Calculated properties

Mn substituting for Fe in Ni3Fe (P63/mmc) (1 in 6) was studied in r²SCAN, where its substitution energy E_sub equals -0.37 eV.
Within PET-OMat-S (machine-learned potential), Ni substituting for Fe in FeN2 (Pnnm) (1 in 8) is found to have a substitution energy E_sub of 0.41 eV.
The point defect Si_{Al} in LaNiAl (P2₁/c) (substituted fraction x = 1/8) was studied in r²SCAN, where its substitution energy E_sub equals -0.65 eV.
The point defect La_{Y} in Y₂Rh₃PdGa₄ (C222) (substituted fraction x = 1/6) was studied in SG4 (remark: doubtful: it includes the strain energy of another functional's geometry), where its substitution energy E_sub equals -0.01 eV.
Within GGA-PBEsol, the point defect Ge_{As} in Ag₃AsSe₄ (P4̄3m) (substituted fraction x = 1/4) is found to have a substitution energy E_sub of -0.80 eV.
Hf substituting for Y in KYSiS4 (P21) (1 in 4) was studied in PET-OMat-S (machine-learned potential), where its substitution energy E_sub equals 1.98 eV.
The point defect Hg_{Ga} (next to 4 As) in In₂Ga₂As₃Sb (Pmm2) (substituted fraction x = 1/8) was studied in r²SCAN, where its substitution energy E_sub equals 1.14 eV.
Within GGA-PBEsol, the point defect Pb_{In} (next to 9 In) in CoIn₈ (P31m) (substituted fraction x = 1/24) is found to have a substitution energy E_sub of 0.12 eV.
Te substituting for Se (site 1 of 2) in Sc3SbSe2 (C2/c) (1 in 12) was studied in GGA-PBEsol, where its substitution energy E_sub equals 0.97 eV.
Within vdW-DF2, the point defect F_{O} in Ba₂MgUO₆ (Fm3̄m) (substituted fraction x = 1/18) (remark: doubtful: it includes the strain energy of another functional's geometry) is found to have a substitution energy E_sub of -0.93 eV.
B substituting for P in ScZr2P (Cmcm) (1 in 6) was studied in r²SCAN, where its substitution energy E_sub equals 2.68 eV.
The point defect S_{O} (1-fold site) in BaTiV₂O₈ (P3̄m1) (substituted fraction x = 1/24) was studied in HSE (remark: doubtful: it includes the strain energy of another functional's geometry), where its substitution energy E_sub equals 2.19 eV.
Within r²SCAN, the point defect O_{N} in Sr₂N₂I (C2/c) (substituted fraction x = 1/12) is found to have a substitution energy E_sub of -2.12 eV.
Within GGA-PBEsol, the point defect Mg_{In} (site 2 of 4) in In₄GaAlSb₆ (Pmm2) (substituted fraction x = 1/8) (remark: doubtful) is found to have a substitution energy E_sub of -0.55 eV.
The point defect Cd_{Ga} (site 3 of 6) in ordered In₀.₂₅Ga₀.₇₅N (P3m1) (substituted fraction x = 1/18) was studied in DFT-LDA (remark: doubtful: it includes the strain energy of another functional's geometry), where its substitution energy E_sub equals 3.46 eV.
The point defect Al_{In} in Y₄Zn₃In (R3̄m) (substituted fraction x = 1/4) was studied in HSE, where its substitution energy E_sub equals 0.23 eV.
Within vdW-DF3-opt1, the point defect Li_{Pd} in NiAs-type palladium monotelluride (substituted fraction x = 1/16) is found to have a substitution energy E_sub of -0.93 eV.
Within MACE-MPA-0 (machine-learned potential), the point defect Re_{Mg} in antifluorite dimagnesium germanide (substituted fraction x = 1/16) is found to have a substitution energy E_sub of 2.76 eV.
Within rev-vdW-DF2, the point defect In_{Pd} in BaPdGa₆ (P4/mmm) (substituted fraction x = 1/4) (remark: doubtful: it includes the strain energy of another functional's geometry) is found to have a substitution energy E_sub of 1.47 eV.
Within HSE, Au substituting for Rh in VRh2Ga (P4/mmm) (1 in 16) (remark: doubtful: the cells may differ in a second way, such as a distortion that only some of them made, so their differences needn't come from the stated change) is found to have a substitution energy E_sub of 1.21 eV.
V substituting for Hf in Al4Hf2NbC6 (R-3m) (1 in 8) was studied in GGA-PBEsol (remark: doubtful), where its substitution energy E_sub equals 2.09 eV.
The point defect Pb_{Bi} in YBiO₃ (C2/c) (substituted fraction x = 1/8) was studied in optPBE-vdW (remark: doubtful: it includes the strain energy of another functional's geometry), where its substitution energy E_sub equals 1.35 eV.
The point defect As_{Sb} in Zn₃SbI₃ (Pm) (substituted fraction x = 1/4) was studied in vdW-DF-cx (remark: doubtful: it includes the strain energy of another functional's geometry), where its substitution energy E_sub equals -0.63 eV.
Ge substituting for Ga in Ni2GaO4 (I41/amd) (1 in 4) was studied in HSE (remark: doubtful: it includes the strain energy of another functional's geometry), where its substitution energy E_sub equals -0.98 eV.